Calculated properties

When thermal ALD of MoSi2 on Si-terminated hexagonal MoSi2(10-11) from MoO2Br2, then SiH4, then H2 (doses: 10 Pa for 2 s then 100 Pa for 10 s then 100 Pa for 10 s, with 5 s purges) is calculated with a mean-field microkinetic model on rev-vdW-DF2 (worse than guessing on published processes) (remark: this model missed its lab check; some by-products' volatility is assumed; saturation is unsure, as dense layers rebuild the surface; no growth of MoSi2, with solid SiO2 favoured; that may be false, as this functional puts deposition too far uphill), the net Mo growth per cycle (400 °C) is 0.00 atoms/nm² and the net Si growth per cycle (400 °C) is 0.00 atoms/nm².
When ABC-type thermal ALD of Mo on Mo(110) (A = Mo(CO)₆, B = HI, C = H₂) (doses: 10 Pa for 2 s then 100 Pa for 10 s then 100 Pa for 10 s, with 5 s purges) is calculated with a mean-field microkinetic model on RPBE//rev-vdW-DF2 (worse than guessing on published processes) (remark: this model missed its lab check; the model has no sink for the precursor's carbon, so any that stays limits growth; saturation is unsure, as dense layers rebuild the surface; unlimited, CVD-like growth from an endless supply of gas, with solid Mo2C favoured), the net Mo growth per cycle (400 °C) is 1400 atoms/nm².